DFT results

crystal; space group; case; method; density of electronic states g(E) within roughly 0.4 eV on either side of the Fermi level [states/eV per atom]; strain energy [meV/atom]; ⟨σ∥⟩ (tension positive) [GPa]
monoclinic Ta₅ZrB₆; C2/m; +2% equibiaxial strain in (001), other strain components zero; DFT-r2SCAN; 0.196; 17.52; 10.86